Calculated properties

According to a mean-field microkinetic model on r²SCAN+rVV10//rev-vdW-DF2 (worse than guessing on published processes), thermal-mode ALD of NiSi, step 1 Ni(CO)4, step 2 SiH2I2, on the NiSi(111) growth surface with both Ni and Si in the terminating layer (doses: 10 Pa for 2 s then 100 Pa for 10 s, with 5 s purges) (remark: this model missed its lab check; growth from the precursor alone may be false; the model has no sink for the precursor's carbon, so any that stays limits growth; some by-products' volatility is assumed; no growth of NiSi, with solid C favoured; that may be false, as this functional puts deposition too far uphill; not yet steady) has a net areal density of Ni atoms added per cycle at 100 °C of 0.00 atoms/nm² and a net areal density of Si atoms added per cycle at 100 °C of 0.030 atoms/nm². At the a mean-field microkinetic model on rev-vdW-DF2 (worse than guessing on published processes) level, thermal ALD of Ni2Si on Ni-terminated δ-Ni2Si(100) (axes b < a < c) from NiCp2, then SiH4 (doses: 10 Pa for 2 s then 100 Pa for 10 s, with 5 s purges) (remark: this model missed its lab check; the model has no sink for the precursor's carbon, so any that stays limits growth; saturation is unsure, as dense layers rebuild the surface; no growth of Ni2Si, with solid C favoured; that may be false, as this functional puts deposition too far uphill) shows a net areal density of Ni atoms added per cycle at 300 °C of 0.00 atoms/nm², a net areal density of Si atoms added per cycle at 300 °C of 0.00 atoms/nm², a net areal density of Ni atoms added per cycle at 400 °C of 0.00 atoms/nm² and a net areal density of Si atoms added per cycle at 400 °C of 0.00 atoms/nm².